First-principles data

formula & symmetry & system & theory & remark & result \\
\hline
H2O2 adsorbed on bare Ir(111) & - & coverage 0.98 per nm², intact & r²SCAN+rVV10 & at best metastable, as a reacted form is lower in r2SCAN+rVV10 & Bader charge on the adsorbate (net, positive for electron loss) 0.02 e; adsorption-induced work function change -0.12 eV \\
gas-phase dissociation Ta(OEt)5⁻ → Ta(OEt)4⁻ + OEt & - & - & ωB97M-V//ωB97X-D3(BJ) & not checked against measurements; a structure keeps a stray imaginary mode; the ion is at best metastable & ΔE of dissociation at 0 K 3.59 eV \\
atomistic model 2 of the all-amorphous SiO2-on-InGaZnO4 stack & - & In atom (bonded to 1 N at 2.12 Å and 5 O at 2.13 to 2.31 Å; bonded to the added N; 1.8 Å into the amorphous InGaZnO4 from the interface) at N on O's site with added H (charge 0; 0.6 Å into the amorphous InGaZnO4 from the interface) in a stack & r²SCAN ΔSCF on HSE06 geometries & atoms' shifts narrowly missed their lab check; one small model of the interface & indium 3d binding energy minus its average over the interior of the amorphous InGaZnO4 lacking the defect -0.01 eV \\
HfF4(100) & - & ligand transfer F* + B(CH3)3 → CH3* + BF(CH3)2, which hands CH3 to a top Hf atom (originally bonded to 6 F), cell area 1.52 nm² & transition-state theory on RPBE//r²SCAN+rVV10 & r2SCAN+rVV10 missed its lab check on barriers; the products lie above the transition state & log10 r (r in s⁻¹ per free site) from the gas phase at 1 Torr, 150 °C -17.4; log10 r (r in s⁻¹ per free site) from the gas phase at 1 Torr, 250 °C -14.2; log10 r (r in s⁻¹ per free site) from the gas phase at 1 Torr, 350 °C -12.0 \\
free-standing HfO2 slab (parent phase: polar orthorhombic Pca21, orientation: (100), cation layers: 12) & - & polar c axis, bare surfaces & r²SCAN+rVV10 & not checked against measurements; the k-mesh can miss a band edge & mean ionization potential (IP) of the top and bottom surfaces 7.67 eV; EA (average of both surfaces) 3.38 eV; theoretical band-gap energy (counting any surface states) 4.29 eV \\
β-silicon carbide & - & Al replacing Si, charge state -1 & HSE & - & isotropic on-site force constant of Al 20.4 eV/Å² \\
Ga dangling bond back-bonded to three N atoms near the SiO2/GaN(1-100) interface & - & 0.7 Å into the GaN from interface 1, total charge 0, reaction: Ga• + H2 → Ga-H + H & r²SCAN & one path at one site in one model; the end was held apart, and is no minimum; a doubtful saddle; no saddle lies above both ends; only H's modes are counted; not checked against measurements & zero-point vibrational energy (ZPVE) correction to the forward barrier height, with H -0.137 eV; ZPE correction to the forward barrier (D) -0.097 eV; ZPE(transition state) − ZPE(final state) for hydrogen 0.000 eV; ΔE_ZPE,rev (D) 0.000 eV; reaction ZPE change, products minus reactants, with ¹H -0.137 eV; difference in zero-point energy between products and reactants, with deuterium -0.097 eV \\
conversion of aqueous [Hg(H2O)6]²⁺ to [Hg(NO3)(H2O)5]⁺ by uptake of NO3⁻ and loss of H2O & - & ligand, in any protonation state: nitrate & PBE0-D3(BJ)/SMD//B3LYP-D4 with no outer waters & the same calculation in ωB97M-V/SMD missed its lab check; the method's mean absolute error on like measurements is 8.8 log units & log₁₀ K_bind (25 °C) 1.3 \\
dangling orbital on indium coordinated by two P and one O in the vicinity of the interface that Al2O3 forms with the In-terminated (001) surface of InP & - & 0.4 Å beneath interface 1 in InP, upper cation-terminated (001) InP–Al2O3 interface & HISS & one site in one model; includes a wider rearrangement of the stack; the same calculation in HSE06 failed its lab check on Si and SiC & ε(+1/0) − E_VBM, InP 1.49 eV \\
HfZrO4 & Pc & Ta on Hf's site next to interstitial H, polar orthorhombic phase, Hf and Zr in alternate (001) planes, charge 0, C1 symmetry & HSE06 at r²SCAN's lattice & - & d(H–Ta) at the defect 1.781 Å \\
amorphous InGaZnO4 & - & O atom (bonded to 1 In, 2 Ga and 1 Zn; 3.80 Å from the defect) at an O vacancy holding one H (charge +1; as H on metal; the missing O was bonded to 1 In, 1 Ga and 1 Zn; nearest metals In at 1.9 Å, Ga at 2.3 Å, Zn at 2.4 Å, In at 2.8 Å and In at 3.4 Å) & HSE06 on r²SCAN geometries & such values missed their lab check; a learned potential made the glass & C_Q(¹⁷O) -2.50 MHz \\
single Cu adatom on Si(111), with one CH3 on each top Si atom & - & unreacted with the surface & GGA-PBEsol & the same calculation in r2SCAN+rVV10 missed its lab check; an atom lies within the surface & single-atom adsorption strength relative to the gas-phase atom (higher = more strongly bound) 2.62 eV \\
loss of one F atom from adsorbed RuOF3 to the Ru(0001) surface, leaving RuOF2* and F* & - & - & non-spin-polarized r²SCAN+rVV10//rev-vdW-DF2 & the same calculation in rev-vdW-DF2 missed its lab check; these minima needn't be the lowest & activation barrier of the forward step, referenced to the local minimum just before the saddle point 0.092 eV; ETS − E(local minimum just after the TS) 0.594 eV \\
β-gallium oxide & C2/m & Si–O complex (Si_Ga–O_i), charge 0, spin 1/2, on the Ga site with 4 O at a mean 1.84 Å, about C1 symmetry, nucleus: Ga with 6 O at 1.93 to 2.12 Å, 2.6 Å from the atom with the most spin & HSE & this charge is never the stable one & nuclear quadrupole coupling constant (NQCC) of gallium-69 -15.7 MHz; η 0.39; ∫(ρ↑ − ρ↓) dV over the atom's Voronoi cell -0.004 electrons; atomic s spin population ρs (PAW sphere) -0.001 electrons; integrated p spin density inside the atomic PAW sphere -0.003 electrons \\
Ag at the coincidence interface of Mo(110) with Al-terminated α-Al2O3(0001) & - & one solute atom per 0.77 nm², matched at 11:4 surface cells, rotated by 7.1°, Al2O3 strained by 2.4% and -3.9% & RPBE & not checked against measurements; an idealized interface, with no sites tried inside the Al2O3; the cell's two interfaces act on each other across the thin layer & impurity segregation energy from substitutional solution in bulk molybdenum, energetically most favourable site (negative if bound) -1.30 eV \\
reaction of Si(OH)3-OH with H3PO4 in water that breaks the Si-O bond & - & 1 M etchant, 3 more waters treated explicitly, associative channel & ωB97M-V/SMD//B3LYP-D4 & this method missed its lab check & electronic energy of the reactant complex relative to the isolated reactants -53.4 kJ mol⁻¹; relative electronic energy of TS1 (Si–O bond forming, separated reactants = 0) -15.3 kJ mol⁻¹; electronic energy of INT1 (adduct) relative to the isolated reactants -18.3 kJ mol⁻¹; ΔE_elec of the H-transfer transition state TS2 vs. separated reactants -6.7 kJ mol⁻¹; ΔE_elec of INT2 (adduct) vs. separated reactants -26.8 kJ mol⁻¹; third-step (Si–O bond scission) transition-state electronic energy relative to the reactants at infinite separation -22.9 kJ mol⁻¹ \\
gaseous SF5 & - & name: sulfur pentafluoride & PBE0-D3(BJ)//ωB97X-D3(BJ) & not checked against measurements & ionization energy without geometry relaxation 11.65 eV; vertical electron affinity (VEA) 2.26 eV; VDE of the anion 5.09 eV \\
Hf_Pd in Pd(111) (site depth 4.5 Å) & - & - & r²SCAN+rVV10 on rescaled rev-vdW-DF2 geometries & the same calculation in rev-vdW-DF2 missed its lab check on pure metals & E_sub (Hf replacing Pd, solid Hf and Pd as references) -4.36 eV \\
gaseous SiF3Br & - & name: bromotrifluorosilane & PBE0-D3(BJ)//ωB97X-D3(BJ) & not checked against measurements & electron affinity E(optimized neutral) − E(optimized anion) 0.51 eV; VDE of the anion 2.82 eV \\
non-crystalline Al2O3 with 7.2 surface OH groups per square nanometer & - & reaction O-H* + WCl5 → O-WCl4* + HCl at a full inhibitor layer of acetylacetone (enol) (bound by Hacac + OH* → C5H7O2* + H2O; 3.6 per nm²), less one molecule per cell,, supercell area of 1.11 nm² & optB88-vdW//r²SCAN+rVV10 & not checked against measurements; a product has no bond to the surface, and might desorb; a surface atom is drawn up, over an unknown barrier; one patch of a glass that a learned potential made; the slab has a lower form & reaction energy from the separated reactants to the adsorbed products -2.01 eV; ΔE_rxn (separated reactants → separated products) -1.57 eV \\
gas-phase dissociative electron attachment e⁻ + Mo(NtBu)2 → Mo(NtBu) + NtBu⁻ & - & - & ωB97M-V//ωB97X-D3(BJ) & not checked against measurements; far from the other functionals; a ground state's spin is unsure & Eth (thermochemical, 0 K) 4.27 eV \\
Ti(HI)N(ads) on TiN(100) with N/Ti termination & - & - & RPBE//rev-vdW-DF2 & the same calculation in rev-vdW-DF2 missed its lab check & reaction energy to form it from solid titanium and gaseous HI, NH3 and H2 1.05 eV \\
interstitial C defect in the near-interface region of a SiO2/4H-SiC(11-20) stack & - & 2.2 Å into the amorphous SiO2 from interface 1, bonded to 1 O + 1 Si at charge +2, bonded to 1 O + 2 Si at charge -2, Fermi level at the VBM of 4H-SiC, against graphite & HSE & one site in one model; includes a wider rearrangement of the stack; not converged with the cell's size; not checked against measurements & defect formation energy E_f for q = -2 11.87 eV \\
wurtzite gallium nitride & - & Sb replacing Ga, total magnetization (μB): 0 for q = +2, 1 for q = +1 & HISS & from an extrapolated curve; such values missed their lab check & relaxation energy in charge state +1, from the equilibrium geometry of charge state +2 0.78 eV; SHR in charge state +1, from the geometry of charge state +2 18 \\